DFT results

crystal & case & theory & remark & result \\
\hline
gaseous RhOBr & name: bromooxorhodium & ωB97M-V//ωB97X-D3(BJ) & not checked against measurements & EA_v 2.47 eV; adiabatic electron affinity (AEA) 3.06 eV; first VDE of the corresponding monoanion 3.28 eV \\
gaseous Pd(allyl) & name: (allyl)palladium & ωB97M-V//ωB97X-D3(BJ) & not checked against measurements; lacks the spin-orbit correction & EA_v 0.23 eV \\